Simulation summary

We ran r²SCAN on interstitial hydrogen in low-density amorphous InGaZnO4 (5.53 g/cm³) (sample #2 (168 atoms), Fermi level at the CBM, relative to ½H2) (remark: a learned potential made the glass; the activation energy is too high, to judge by measurements) and found that its E_f + E_m (lowest formation energy, long-range migration barrier), q = +1 is 0.12 eV.